{"compound": "reactant complex of the gas-phase ligand exchange Ta((CH3)3CN)(N(CH3)2)3 + AlH3 → TaH((CH3)3CN)(N(CH3)2)2 + AlH2(N(CH3)2)", "system": "singlet", "method": "ωB97X-D3(BJ)", "S − ΣS(free reactants) at 298 K, 1 bar [J/(mol K)]": -166.2, "r_Ta–Al (extra reactant–reactant bond) [angstrom]": 2.87, "Ta-Al Mayer bond order (extra bond between the reactants)": 0.28, "r_N–Al (extra reactant–reactant bond) [angstrom]": 1.89, "N-Al Mayer bond order (extra bond between the reactants)": 0.75, "Hirshfeld fragment charge (first reactant) [e]": 0.23}